First-principles data

a single Bi adatom on Si(100)-(2×1), with one H on each dimer atom | DFT-PBEsol (remark: the same calculation in r2SCAN+rVV10 missed its lab check on barriers) | minimum activation energy for surface diffusion by hopping 1.566 eV
a single Mn adatom on Ta(110) under 3% of biaxial compression | r2SCAN+rVV10 (remark: not checked against measurements) | minimum activation energy for surface diffusion by hopping 0.225 eV